Calculations on a surface O atom (bonded to Zr, and to Zr of the adsorbate; accepting an H bond from O; 0.4 Å above the adsorbate-free surface's top heavy atom) beside the adsorbed product of the step O-Zr(NMe2)3* + H2O → O-Zr(NMe2)2(OH)* + HNMe2 (earlier: Zr(NMe2)4 binds at O-H and loses NMe2 as HNMe2) on hydroxylated monoclinic ZrO2(-111), with 4.5 bridging OH per nm² (coverage 0.75 per nm²) with r²SCAN+rVV10 (remark: the product may have lower forms) yield a d(O–Zr) of 2.10 Å, a distance from surface O to the bonded Zr atom of the adsorbate of 1.90 Å and a H···A hydrogen-bond length (accepted from O) of 2.08 Å.